DFT results

With ωB97X-D3(BJ), we obtain for an intermediate of the gas-phase ligand exchange ScBr3 + AlI3 → ScBr2I + AlBrI2 (singlet, with both the old and the new bonds) a scandium–bromine distance for the bond that the reaction cleaves of 2.58 Å, a Mayer bond order of the Sc–Br bond broken in the reaction of 0.66, an aluminum–iodine distance for the bond that the reaction cleaves of 2.60 Å, a Mayer bond order of the Al–I bond broken in the reaction of 0.69, a Sc–I distance (bond formed in the reaction) of 2.76 Å and a Mayer bond order of the new Sc–I bond made by the reaction of 0.74. With ωB97X-D3(BJ), we obtain for the ScBr3···SiCl2 reactant complex on the gas-phase insertion pathway to Sc(SiBrCl2)Br2 (in the singlet electronic state) a scandium–bromine distance for the bond that the reaction cleaves of 2.56 Å, a Mayer bond order of the Sc–Br bond broken in the reaction of 0.63, a Sc–Si distance (bond formed in the reaction) of 3.40 Å, a Mayer bond order of the new Sc–Si bond made by the reaction of 0.05, a Si–Br distance (bond formed in the reaction) of 2.52 Å and a Mayer bond order of the new Si–Br bond made by the reaction of 0.65. Calculations on a reaction intermediate of ScBr3 + AlH3 → ScHBr2 + AlH2Br (ligand exchange, gas phase) (singlet state, after bond formation but before bond cleavage) with ωB97X-D3(BJ) yield a scandium–bromine distance for the bond that the reaction cleaves of 2.55 Å, a Mayer bond order of the Sc–Br bond broken in the reaction of 0.68, an aluminum–hydrogen distance for the bond that the reaction cleaves of 1.69 Å, a Mayer bond order of the Al–H bond broken in the reaction of 0.48, a Sc–H distance (bond formed in the reaction) of 1.94 Å and a Mayer bond order of the new Sc–H bond made by the reaction of 0.48. With ωB97X-D3(BJ), we obtain for the ligand-exchange channel of the gas-phase ScBr3 + SiH3N(CH3)2 reaction leading to Sc(N(CH3)2)Br2 + SiH3Br a bond length r(Sc–Br) (reactant 1, reacting bond) of 2.41 Å, a Mayer bond order of the reacting Sc-Br bond in the first reactant of 1.12, a Hirshfeld charge of Sc in the first reactant of 0.59 e, a Si–N bond length (reacting bond, second reactant) of 1.72 Å, a Mayer bond index for the Si-N bond that reacts in the second reactant of 1.11 and a Hirshfeld atomic charge q(Si) in the second reactant of 0.34 e. With ωB97X-D3(BJ), we obtain for ScBr3 + HI → ScBr2I + HBr (gas-phase protonolysis) a bond length r(Sc–Br) (reactant 1, reacting bond) of 2.41 Å, a Mayer bond order of the reacting Sc-Br bond in the first reactant of 1.12, a Hirshfeld charge of Sc in the first reactant of 0.59 e, a H–I bond length (reacting bond, second reactant) of 1.61 Å and a Mayer bond index for the H-I bond that reacts in the second reactant of 0.99. With ωB97X-D3(BJ), we obtain for the reactant-side complex (gas-phase protolysis, ScBr3 + N2H4 → Sc(NH2NH)Br2 + HBr) (in the singlet electronic state) a scandium–bromine distance for the bond that the reaction cleaves of 2.47 Å, a Mayer bond order of the Sc–Br bond broken in the reaction of 0.96, a hydrogen–nitrogen distance for the bond that the reaction cleaves of 1.02 Å, a Mayer bond order of the H–N bond broken in the reaction of 0.94, a Sc–N distance (bond formed in the reaction) of 2.25 Å and a Mayer bond order of the new Sc–N bond made by the reaction of 0.66. With ωB97X-D3(BJ), we obtain for an intermediate of the gas-phase ligand exchange ScBr3 + Al(CH3)2Cl → ScBr2Cl + Al(CH3)2Br (singlet, with both the old and the new bonds) a scandium–bromine distance for the bond that the reaction cleaves of 2.56 Å, a Mayer bond order of the Sc–Br bond broken in the reaction of 0.70, an aluminum–chlorine distance for the bond that the reaction cleaves of 2.32 Å, a Mayer bond order of the Al–Cl bond broken in the reaction of 0.56, a Sc–Cl distance (bond formed in the reaction) of 2.42 Å and a Mayer bond order of the new Sc–Cl bond made by the reaction of 0.67. With ωB97X-D3(BJ), we obtain for the initial complex of ScBr3 with SiH2Cl2 on the gas-phase ligand-exchange pathway to ScBr2Cl + SiH2BrCl (in the singlet electronic state) a scandium–bromine distance for the bond that the reaction cleaves of 2.44 Å, a Mayer bond order of the Sc–Br bond broken in the reaction of 0.99, a silicon–chlorine distance for the bond that the reaction cleaves of 2.12 Å, a Mayer bond order of the Si–Cl bond broken in the reaction of 0.90, a Sc–Cl distance (bond formed in the reaction) of 2.56 Å and a Mayer bond order of the new Sc–Cl bond made by the reaction of 0.42. With ωB97X-D3(BJ), we obtain for the product complex of the gas-phase ligand exchange ScBr3 + AlCl3 → ScBr2Cl + AlBrCl2 (singlet) a scandium–bromine distance for the bond that the reaction cleaves of 4.80 Å, a Mayer bond order of the Sc–Br bond broken in the reaction of 0.00, an aluminum–chlorine distance for the bond that the reaction cleaves of 2.25 Å, a Mayer bond order of the Al–Cl bond broken in the reaction of 0.70, a Sc–Cl distance (bond formed in the reaction) of 2.45 Å and a Mayer bond order of the new Sc–Cl bond made by the reaction of 0.61.